Calculated properties

am-SiO$_{2}$ with a surface OH concentration of 4.1 per nm², Sn atom (in C6H18N3Sn; bonded to 3 N, and to O of the surface) of the adsorbed product of the step O-H* + Sn(NMe2)4 → O-Sn(NMe2)3* + HNMe2, coverage = 0.69/nm2
functional: PBEsol ΔSCF on r2SCAN+rVV10 geometries
remark: its lab check passed, but had no case like this; one small patch, and a learned potential made the glass; the surface is metastable, as it has a lower form; its calibration, in a metal, may not carry over; the product may have lower forms
Sn 3d5/2 binding energy (referenced to the vacuum level of the adsorbate-free surface, calibrated to one measured line): 492.41 eV

clean (111) surface of aluminum, Sn atom (in C6H18N3Sn; bonded to 3 N, and to 2 Al of the surface) of reacted Sn(NMe2)4 (split into C6H18N3Sn (on Al) and C2H6N (on Al)), coverage = 0.91/nm2
functional: PBEsol ΔSCF on r2SCAN+rVV10 geometries
remark: its lab check passed, but had no case like this; its calibration, in a metal, may not carry over; other products may be lower
binding energy of the Sn 3d5/2 photoemission line (zero at the Fermi level, calibrated using one measured line): 484.95 eV

Si(100)-2×1 surface saturated with H–Si–Si–OH dimers, all oriented the same way within a row, Sn atom (in C6H18N3Sn; bonded to 3 N, and to O of the surface) of the adsorbed product of the step O-H* + Sn(NMe2)4 → O-Sn(NMe2)3* + HNMe2, coverage = 0.85/nm2
functional: r2SCAN ΔSCF on r2SCAN+rVV10 geometries
remark: its lab check passed, but had no case like this; the surface is metastable, as it has a lower form; its calibration, in a metal, may not carry over; the product may have lower forms; less sure, as electrons probably drifted into a level that the hole pulls down
Sn 3d5/2 binding energy (referenced to the vacuum level of the adsorbate-free surface, calibrated to one measured line): 491.42 eV